DFT results

amorphous Ga-Zn oxide (Ga:Zn = 2:1), Ga atom (neighbours O at 1.83, 1.88 and 1.90 Å; H at 1.56 Å; nearest metal Ga at 3.00 Å; 1.56 Å from the defect) at interstitial H (charge -1; as H on metal; nearest metals Ga at 1.6 Å, Ga at 2.7 Å, Zn at 3.0 Å, Zn at 3.0 Å and Ga at 3.1 Å); DFT (r2SCAN) (remark: not checked against measurements; a learned potential made the glass; usually not the lowest form at this charge; without the cell's charged background, about 0.2 eV higher per unit of positive charge; with the core hole its sign may differ); initial-state ΔBE(Ga 1s) vs. the Ga mean in the defect-free film -0.40 eV; ΔE_B(Ga 1s, initial state) with respect to the same site in the defect-free cell -0.18 eV
non-crystalline InGaZnO4 formed by cooling at 3 kelvin per picosecond, Ga atom (neighbours O at 1.82, 1.95 and 1.98 Å; H at 1.56 Å; nearest metal Zn at 3.08 Å; 1.56 Å from the defect) at an O vacancy holding one H (charge -1; as H on metal; the missing O was bonded to 3 Ga; nearest metals Ga at 1.7 Å, Ga at 2.0 Å, Ga at 2.2 Å, Ga at 3.0 Å and Zn at 3.3 Å); DFT (r2SCAN) (remark: not checked against measurements; a learned potential made the glass; metals trap two of the electrons, and in HSE06 such forms are almost never as stable as charge +1; without the cell's charged background, about 0.2 eV higher per unit of positive charge; with the core hole its sign may differ); initial-state ΔBE(Ga 1s) vs. the Ga mean in the defect-free film -0.17 eV; ΔE_B(Ga 1s, initial state) with respect to the same site in the defect-free cell -0.26 eV